Computed values

Crystal, Symmetry, Theory, Result
orthorhombic Pd2Mg5Ba, "Immm, no. 71", DFT (r2SCAN), average QTAIM charge of Ba 1.17 e; average QTAIM charge of Mg 1.14 e; average QTAIM charge of Pd -3.42 e
monoclinic SnRb2SeS2, "C2/m, no. 12", r2SCAN+rVV10, electron effective mass along a direction 8° from [10−1] 0.40 m₀; m_e*[010] 0.45 m₀; electron effective mass along a direction 15° from [101] 0.61 m₀
rhombohedral FeCo2NiSe6, "R3, no. 146", DFT (r2SCAN), V/N 17.1 Å3/atom
KC6O3NH2Cl2, P-1, r2SCAN+rVV10, shear modulus 5.3 GPa; modulus of elasticity 14.0 GPa; Poisson's ratio (μ) 0.31; density ρ 2.00 g/cm3; modulus of hydrostatic compression 9.1 GPa; universal anisotropic index 8.1